First-principles data

Zn₂SnO₄ (P₄₁₂₂) with Hf replacing 6.25% of the Zn atoms, i.e. 1.5×10²¹ Hf atoms per cm³, periodic array of neutral dopants, site beside 6 O, at the undoped r2SCAN lattice, lowest competing form, site symmetry 1 by r2SCAN (remark: not checked against measurements) → ΔE relative to the preferred form with site symmetry 2 0.13 eV, mean bond distance between the hafnium atom and its first neighbours 2.109 Å, shortest distance from Hf to an atom in its first coordination shell 1.965 Å, largest distance from Hf to a nearest neighbor 2.293 Å, off-site displacement of the hafnium atom 0.15 Å